According to DFT (LDA), Sn2PbSi5 (P-42m) has a theoretical band gap of 0.00 eV.